DFT results

[r²SCAN] MgS2 in No. 166: mass density = 2.385 g/cm³, avg. NN distance rNN = 2.257 Å, unit-cell edge length a = 3.943 Å, c-axis length = 13.72 Å, mean Mg-site bond distance (CN = 8) = 2.930 Å
[LAK] Pd4Se in No. 114: electronic density of states near the Fermi level (within about 0.2 eV) = 0.459 states/eV per atom
[GGA-PBEsol] ordered CuNiAs0.5P0.5 in No. 99: isotropically averaged Drude plasma energy = 5.514 eV, basal-plane Drude plasma energy ħω_p = 5.637 eV, intraband plasma energy for polarisation parallel to the c axis = 5.260 eV, ρ × λ (directional average) = 8.008 10⁻¹⁶ Ω m², product of resistivity and electron mean free path in the ab plane = 7.564 10⁻¹⁶ Ω m², out-of-plane (c-axis) ρλ product = 9.074 10⁻¹⁶ Ω m²
[r2SCAN+rVV10] Cs2V2Br5Cl in Amm2 (remark: not the ground state): net spin moment = 0.60 μB/atom
[GGA-PBEsol] AlB3PNAs2 in No. 8: mean atomic volume = 12.6 Å^3/atom
[r²SCAN] Ti2TaAl in Fm-3m: theoretical E_gap = 0.00 eV
[r²SCAN] Ni2ScGe2 in No. 139: ΔEf = -0.60 eV atom⁻¹
[vdW-DF-cx] Mg2SnS3O in No. 8: mean atomic volume = 21.3 Å^3/atom
[GGA-PBEsol] MgCd2BeSSe3 in No. 6: bulk modulus B0 = 55 GPa
[SevenNet-l3i5 (machine-learned potential)] ordered Mg0.75Hg0.25O in No. 123: mean atomic volume = 11.4 Å^3/atom
[r²SCAN] HgIn4As4Se in No. 160: mean atomic volume = 28.7 Å^3/atom
[r²SCAN] Ti2Cu3 in No. 12, on the lattice of Ti2Pd3: avg. NN distance rNN = 2.689 Å, mean Cu-site bond distance (CN = 12) = 2.784 Å